First-principles data

compound & space group & case & theory & remark & result & experimental value \\
\hline
tetragonal MgY$_{3}$Ir$_{2}$ intermetallic & P4/mmm & - & hybrid DFT (HSE06) & - & computed E$_{g}$ 0.0 eV & - \\
Cd2ZnSeTe2 & Cmc21 & - & hybrid DFT (HSE06) & - & volume per atom 31 A^3/atom & - \\
tetragonal Y$_{4}$Rh$_{3}$Pd intermetallic & P4/mmm & neutral Pd-site vacancy (V$_\text{Pd}$), 32-atom cell, from the pure elements & DFT (r2SCAN) & - & defect formation enthalpy ΔH$_{f}$ 1.7 eV & - \\
PtSbSe & Pmn21 & (100) surface, 10.2 Å film & SCAN+rVV10 & - & density of states within about 0.2 eV of the Fermi energy 0.407 states/eV per atom & - \\
monoclinic ordered In$_{0.6}$Al$_{0.4}$P & C2/m & Zn substitutional on Al (Zn$_\text{Al}$), 1 in 6 & vdW-DF2 & doubtful: it includes the strain energy of another functional's geometry & substitution energy E$_{sub}$ 1.0 eV & - \\
tetragonal Na$_{2}$MgSnSe$_{4}$ (sodium magnesium tin selenide) & I$\bar{4}$ & - & mTASK & - & electron effective mass m* 1.55 m_e & - \\
orthorhombic Sr$_{3}$InO (strontium indium oxide) & Pmma & neutral Sr-site vacancy (V$_\text{Sr}$) (9-fold site), 30-atom cell & hybrid DFT (HSE06) & - & density of states within about 0.4 eV of the Fermi energy 0.415 states/eV per atom & - \\
monoclinic CuGeO$_{3}$ & C2/m & two-dimensional (2D) nanosheet, 2 layers & r2SCAN+D3(BJ) & not the ground state & magnetic moment per atom 0.2 Bohr magnetons per atom & - \\
tetragonal Zr$_{3}$Al$_{2}$ intermetallic & P4$_{2}$/mnm & - & DFT-LDA & - & computed E$_{g}$ 0.0 eV & band gap 0 eV (metallic, no gap) \\
trigonal Al$_{3}$AuHf$_{3}$NiPd & P3 & - & hybrid DFT (HSE06) & - & density of states within about 0.4 eV of the Fermi energy 0.390 states/eV per atom & - \\
cubic Cs$_{6}$OTe$_{2}$ & Fm$\bar{3}$m & As substitutional on Te (As$_\text{Te}$), 25% As & DFT (PBEsol) & - & total spin magnetic moment of the cell 1 μB; maximum local spin moment 0.800 μB & - \\
trigonal Sr$_{2}$MgH$_{6}$ (strontium magnesium hydride) & P$\bar{3}$m1 & - & DFT (PBEsol) & - & reflectance at 589 nm 17.18 %; index of refraction at 589 nm 2.416; k at 589 nm 0.000; index of refraction at 193 nm 1.608; k at 193 nm 1.599 & - \\
rhombohedral Sb$_{2}$Se$_{2}$Te & R$\bar{3}$m & As substitutional on Sb (As$_\text{Sb}$), 1 in 14 & SevenNet-0 (machine-learned potential) & doubtful: it includes the strain energy of another functional's geometry & substitution energy E$_{sub}$ 0.4 eV & - \\
Cs$_2$ZnCdAs$_2$ & P-4m2 & - & DFT (PBEsol) & - & volume per atom 29 A^3/atom & - \\
hexagonal Sr$_{2}$NiZn$_{2}$P$_{3}$ (strontium nickel zinc phosphide) & P6$_{3}$/mmc & Ba substitutional on Sr (Ba$_\text{Sr}$), 1 in 12 & DFT-LDA & doubtful: it includes the strain energy of another functional's geometry & substitution energy E$_{sub}$ 0.4 eV & - \\
monoclinic As$_{2}$Ga$_{6}$P$_{3}$Sb & Pm & neutral Ga-site vacancy (V$_\text{Ga}$) (site 1 of 6), 24-atom cell & DSH & - & computed E$_{LUMO}$ − E$_{HOMO}$ 0.000 eV & - \\